DFT results

At the PBE0-D3(BJ) level, the gas-phase reaction Te(NEtMe)2 → TeH(NEtMe) + MeN=CHMe shows a size of the imaginary frequency along the reaction coordinate at the transition state of 438 cm-1, a r‡(C···H), breaking of 1.328 Å, a r‡(Te···N), breaking of 2.594 Å and a Te-H distance of the forming bond at the TS of 1.949 Å.
At the PBE0-D3(BJ) level, the gas-phase reaction Zn(OiPr)2 + NH3 → Zn(NH2)(OiPr) + iPrOH shows a size of the imaginary frequency along the reaction coordinate at the transition state of 1078 cm-1, a r‡(N···H), breaking of 1.311 Å, a r‡(Zn···O), breaking of 2.038 Å, an O-H distance of the forming bond at the TS of 1.197 Å and a Zn-N distance of the forming bond at the TS of 1.953 Å.
At the PBE0-D3(BJ) level, the gas-phase reaction GeCl3(NiPr2) → GeCl3(NHiPr) + propene shows a size of the imaginary frequency along the reaction coordinate at the transition state of 1651 cm-1, a r‡(C···H), breaking of 1.285 Å, a r‡(N···C), breaking of 2.244 Å and a N-H distance of the forming bond at the TS of 1.476 Å.
According to PBE0-D3(BJ), the gas-phase reaction GeBr4 + H2S → GeBr3(SH) + HBr has a size of the imaginary frequency along the reaction coordinate at the transition state of 284 cm-1, a r‡(S···H), breaking of 1.477 Å, a r‡(Ge···Br), breaking of 2.761 Å, a Br-H distance of the forming bond at the TS of 1.891 Å and a Ge-S distance of the forming bond at the TS of 2.389 Å.
At the PBE0-D3(BJ) level, the gas-phase reaction WBr6 + H2O → WBr5(OH) + HBr shows a size of the imaginary frequency along the reaction coordinate at the transition state of 209 cm-1, a r‡(O···H), breaking of 1.112 Å, a r‡(W···Br), breaking of 3.619 Å, a Br-H distance of the forming bond at the TS of 1.761 Å and a W-O distance of the forming bond at the TS of 2.101 Å.
At the PBE0-D3(BJ) level, the gas-phase reaction Si(tBu)F3 → SiHF3 + Me2C=CH2 shows a size of the imaginary frequency along the reaction coordinate at the transition state of 656 cm-1, a r‡(C···H), breaking of 1.752 Å, a r‡(Si···C), breaking of 2.099 Å and a Si-H distance of the forming bond at the TS of 1.579 Å.
According to PBE0-D3(BJ), the gas-phase reaction SiH3(NSi2H6) + NH3 → SiH3(NH2) + disilazane (NSi2H6: disilylamido) has a size of the imaginary frequency along the reaction coordinate at the transition state of 593 cm-1, a r‡(N···H), breaking of 1.131 Å, a r‡(Si···N), breaking of 2.336 Å, a N-H distance of the forming bond at the TS of 1.498 Å and a Si-N distance of the forming bond at the TS of 1.865 Å.
At the PBE0-D3(BJ) level, the gas-phase reaction AlH2(NHtBu) → AlH + tBuNH2 shows a size of the imaginary frequency along the reaction coordinate at the transition state of 1417 cm-1, a r‡(Al···H), breaking of 1.706 Å, a r‡(Al···N), breaking of 1.898 Å and a N-H distance of the forming bond at the TS of 1.473 Å.